Computed values

## orthorhombic nickel silicide NiSi [Pnma], unsupported (001) film with a thickness of 0.84 nm, made, 12 atomic layers thick, terminated on each side by Si 0.59 Å above the next Ni plane before relaxation, ordered top-side H adsorption at 5.9×10¹⁴ atoms/cm², [100] transport at 300 K
r2SCAN results
remark: not checked against measurements; for the clean film: a slightly lower magnetic state may exist
ratio to the clean film's ballistic conductance (along the same crystal direction): 0.715

## tetragonal niobium arsenide NbAs [I41md], unsupported (001) film with a thickness of 1.77 nm, made, 12 atomic planes, different top and bottom terminations (top: Nb), ordered array of 8.3 N adatoms per nm² on the upper surface, at 300 K, current flow in the better-conducting in-plane ⟨100⟩ direction
r2SCAN results
remark: not checked against measurements; for the clean film: magnetic here, unlike the bulk, perhaps spuriously
ratio to the clean film's ballistic conductance (along the same crystal direction): 1.36

## Mo [Im-3m], free-standing 1.1 nm thick (100) film, 7 atomic layers, with 10.1 F atoms/nm² adsorbed in an ordered layer on the top face, 300 K, current along [001]
PBEsol on rescaled r²SCAN geometries results
remark: not checked against measurements; for the clean film: functionals differ widely on its moments
ratio to the clean film's ballistic conductance (along the same crystal direction): 0.855

## tetragonal molybdenum silicide MoSi2 [I4/mmm], unsupported (001) film with a thickness of 0.78 nm, made, 6 atomic layers thick, terminated on each side by Si 1.29 Å above the next Mo plane before relaxation, ordered top-side F adsorption at 9.7×10¹⁴ atoms/cm², [010] transport at 300 K
PBEsol on rescaled r²SCAN geometries results
remark: not checked against measurements; for the clean film: very sensitive to the Fermi level
ratio to the clean film's ballistic conductance (along the same crystal direction): 1.43

## cubic RuAl intermetallic [Pm-3m], unsupported (110) film with a thickness of 2.95 nm, made, 14-atomic-layer slab, ordered H adsorption on the top side at a coverage of 7.9 × 10¹⁴ atoms/cm², conduction along [001] at 300 K
PBEsol on rescaled r²SCAN geometries results
remark: not checked against measurements; a slightly lower magnetic state may exist; for the clean film: functionals differ widely on its moments
ratio to the clean film's ballistic conductance (along the same crystal direction): 0.961

## cubic Rh [Fm-3m], unsupported (111) film with a thickness of 1.1 nm, made, 5-atomic-layer slab, ordered F adsorption on the top side at a coverage of 8 × 10¹⁴ atoms/cm², conduction along [10-1] at 300 K
PBEsol on rescaled r²SCAN geometries results
remark: not checked against measurements; for the clean film: functionals differ widely on its moments
ratio to the clean film's ballistic conductance (along the same crystal direction): 0.795

## NiSi2 [Fm-3m], free-standing 0.62 nm thick (111) film, 6 atomic layers, both faces Si-terminated and cut 0.78 Å above the next Ni layer, with 8 O atoms/nm² adsorbed in an ordered layer on the top face, 300 K, current along [1-21]
PBEsol on rescaled r²SCAN geometries results
remark: not checked against measurements; for the clean film: a slightly lower magnetic state may exist
ratio to the clean film's ballistic conductance (along the same crystal direction): 0.614

## cubic cobalt silicide CoSi [P213], unsupported (100) film with a thickness of 1.1 nm, made, ordered adsorption of 5.2 O atoms per nm² on the upper surface of a film 20 atomic layers thick, both surfaces ending in Co/Si and cut 0.87 Å above the next Co/Si layer, current flow at 300 K along the in-plane <100> direction that conducts better
RPBE on rescaled r²SCAN geometries results
remark: not checked against measurements; another spin state competes; for the clean film: functionals differ widely on its moments
ratio to the clean film's ballistic conductance (along the same crystal direction): 0.735

## cubic NiAl intermetallic [Pm-3m], unsupported (100) film with a thickness of 0.72 nm, made, conduction along [011] at 300 K, ordered array of 6.1 nitrogen adatoms per nm² on the upper face of 5 atomic layers ending in aluminum on both sides
PBEsol on rescaled r²SCAN geometries results
remark: not checked against measurements; for the clean film: a slightly lower magnetic state may exist
ratio to the clean film's ballistic conductance (along the same crystal direction): 0.648